Simulation summary

When rhombohedral Mg<sub>3</sub>Be<sub>4</sub>ON<sub>4</sub> in R-3m is calculated with r²SCAN, the shear modulus G is 172 GPa and the Young's modulus is 397 GPa.
We ran r²SCAN on cubic Fe<sub>3</sub>Ir<sub>4</sub>Ga in Im-3m and found that its shear modulus G is 94 GPa and its Young's modulus is 252 GPa.
When cubic Pd<sub>4</sub>In<sub>3</sub>Ge in Im-3m is calculated with r²SCAN, the shear modulus G is 27 GPa and the Young's modulus is 75 GPa.
When cubic Ti<sub>3</sub>Ni<sub>8</sub>Zn<sub>5</sub> in Pm-3m is calculated with PBEsol, the shear modulus G is 49 GPa and the Young's modulus is 135 GPa.